DFT results

Al-decorated O vacancy (2 adjacent Hf replaced with 2 Al) in the vicinity of the a-HfO2-on-a-In2O3 interface, at a depth of 5.4 Å in amorphous HfO2 from interface 1 / r2SCAN meta-GGA (remark: one site in one model; shallow levels aren't counted; includes a wider rearrangement of the stack) / stable charge across the gap of amorphous In2O3 0.00 e